First-principles data

compound & symmetry & case & functional & result \\
\hline
Gd2MgZn & Fm-3m & - & DFT (PBE) & calculated energy band gap 0.00 eV \\
MnScO3 & Cc & start: HSE06 & G0W0@HSE06 & G₀W₀(HSE06) fundamental gap 2.34 eV; smallest same-spin direct gap from G0W0 on top of HSE06 2.39 eV; CBM spin splitting ΔE_CBM (G₀W₀/HSE06) 1.81 eV; exchange splitting of the valence band maximum from G0W0 on top of HSE06 2.18 eV \\